formula & space group & functional & Poisson's ratio (Hill) & polycrystalline longitudinal elastic wave velocity vl [km s⁻¹] & transverse acoustic velocity vT in polycrystalline form [km s⁻¹] & elastic-constant Debye temperature TD [K] \\
\hline
Ba2GaTaO6 & Fm-3m & r2SCAN meta-GGA & 0.270 & 6.165 & 3.461 & 485.9 \\